DFT-r2SCAN run on Y2Ni4Zn5 [#69] finished: ε″ (interband, 3 eV) = 13, ε″ (interband, 5 eV) = 5.3
DFT-r2SCAN run on CaIrZnGa [#38] finished: ε″ (interband, 3 eV) = 10, ε″ (interband, 5 eV) = 4.2
DFT-r2SCAN run on Hf2AuGa2 [#127] finished: ε″ (interband, 0.5 eV) = 14, ε″ (interband, 0.75 eV) = 34, ε″ (interband, 1 eV) = 22, ε″ (interband, 1.25 eV) = 23, ε″ (interband, 1.5 eV) = 21, ε″ (interband, 2 eV) = 21
DFT-r2SCAN run on Tb3Cu4Si4 [#71] finished: ε″ (interband, 0.5 eV) = 35, ε″ (interband, 0.75 eV) = 18, ε″ (interband, 1 eV) = 16, ε″ (interband, 1.25 eV) = 16, ε″ (interband, 1.5 eV) = 19, ε″ (interband, 2 eV) = 18
DFT-r2SCAN run on MnNiAs [F-43m] finished: ε″ (interband, 0.5 eV) = 31, ε″ (interband, 0.75 eV) = 15, ε″ (interband, 1 eV) = 5.5, ε″ (interband, 1.25 eV) = 3.4, ε″ (interband, 1.5 eV) = 5.5, ε″ (interband, 2 eV) = 11
DFT-r2SCAN run on HfPdAuGa [#216] finished: ε″ (interband, 0.5 eV) = 15, ε″ (interband, 0.75 eV) = 19, ε″ (interband, 1 eV) = 28, ε″ (interband, 1.25 eV) = 26, ε″ (interband, 1.5 eV) = 30, ε″ (interband, 2 eV) = 16
DFT-r2SCAN run on Sc2GaAl2 [#38] finished: ε″ (interband, 0.5 eV) = 38, ε″ (interband, 0.75 eV) = 32, ε″ (interband, 1 eV) = 25, ε″ (interband, 1.25 eV) = 27, ε″ (interband, 1.5 eV) = 25, ε″ (interband, 2 eV) = 21
DFT-r2SCAN run on VW [#221] finished: ε″ (interband, 0.5 eV) = 25, ε″ (interband, 0.75 eV) = 23, ε″ (interband, 1 eV) = 25, ε″ (interband, 1.25 eV) = 23, ε″ (interband, 1.5 eV) = 25, ε″ (interband, 2 eV) = 25
DFT-r2SCAN run on SrAlSi [P-6m2] finished: ε″ (interband, 0.5 eV) = 2.9, ε″ (interband, 0.75 eV) = 3.2, ε″ (interband, 1 eV) = 18, ε″ (interband, 1.25 eV) = 8.3, ε″ (interband, 1.5 eV) = 5.2, ε″ (interband, 2 eV) = 5.4
DFT-r2SCAN run on SrPt [#194] finished: ε″ (interband, 0.5 eV) = 37, ε″ (interband, 0.75 eV) = 9.7, ε″ (interband, 1 eV) = 6.6, ε″ (interband, 1.25 eV) = 5.6, ε″ (interband, 1.5 eV) = 6.1, ε″ (interband, 2 eV) = 4.5
r2SCAN+rVV10 run on RbAuTe [#194] finished: ε″ (interband, 3 eV) = 4.2, ε″ (interband, 5 eV) = 4.8
DFT-r2SCAN run on BaAuIn2Sn [#107] finished: ε″ (interband, 3 eV) = 12, ε″ (interband, 5 eV) = 4.6
DFT-r2SCAN run on La3Mg [#139] finished: ε″ (interband, 0.5 eV) = 83, ε″ (interband, 0.75 eV) = 77, ε″ (interband, 1 eV) = 50, ε″ (interband, 1.25 eV) = 41, ε″ (interband, 1.5 eV) = 34, ε″ (interband, 2 eV) = 19
DFT-r2SCAN run on SrPdZnGe2 [I-4m2] finished: ε″ (interband, 0.5 eV) = 35, ε″ (interband, 0.75 eV) = 26, ε″ (interband, 1 eV) = 15, ε″ (interband, 1.25 eV) = 11, ε″ (interband, 1.5 eV) = 7.8, ε″ (interband, 2 eV) = 12
DFT-r2SCAN run on Ta4Nb3Pt [#123] finished: ε″ (interband, 3 eV) = 15, ε″ (interband, 5 eV) = 17
DFT-r2SCAN run on Pt4GeSi [#123] finished: ε″ (interband, 0.5 eV) = 23, ε″ (interband, 0.75 eV) = 13, ε″ (interband, 1 eV) = 12, ε″ (interband, 1.25 eV) = 16, ε″ (interband, 1.5 eV) = 18, ε″ (interband, 2 eV) = 16
DFT-r2SCAN run on La2Ni4Ga3 [Cmce] finished: ε″ (interband, 0.5 eV) = 79, ε″ (interband, 0.75 eV) = 56, ε″ (interband, 1 eV) = 39, ε″ (interband, 1.25 eV) = 26, ε″ (interband, 1.5 eV) = 25, ε″ (interband, 2 eV) = 22
DFT-r2SCAN run on Y2Au3Al5 [#72] finished: ε″ (interband, 0.5 eV) = 67, ε″ (interband, 0.75 eV) = 52, ε″ (interband, 1 eV) = 29, ε″ (interband, 1.25 eV) = 22, ε″ (interband, 1.5 eV) = 18, ε″ (interband, 2 eV) = 15
r2SCAN+U run on Pu2Br4F [#166] finished: ε″ (interband, 3 eV) = 1.5, ε″ (interband, 5 eV) = 0.96
r2SCAN+rVV10 run on Mg3GaBi2 [#12] finished: ε″ (interband, 0.5 eV) = 27, ε″ (interband, 0.75 eV) = 29, ε″ (interband, 1 eV) = 25, ε″ (interband, 1.25 eV) = 30, ε″ (interband, 1.5 eV) = 35, ε″ (interband, 2 eV) = 35
DFT-r2SCAN run on HfAg2Zn9 [#166] finished: ε″ (interband, 3 eV) = 25, ε″ (interband, 5 eV) = 5.6
DFT-r2SCAN run on Y2GaS [#63] finished: ε″ (interband, 3 eV) = 5.7, ε″ (interband, 5 eV) = 6.4
DFT-r2SCAN run on SrRh6Sn3Sb [#187] finished: ε″ (interband, 3 eV) = 12, ε″ (interband, 5 eV) = 6.3
r2SCAN+rVV10 run on GeAs3 [#166] finished: ε″ (interband, 0.5 eV) = 64, ε″ (interband, 0.75 eV) = 17, ε″ (interband, 1 eV) = 19, ε″ (interband, 1.25 eV) = 13, ε″ (interband, 1.5 eV) = 12, ε″ (interband, 2 eV) = 15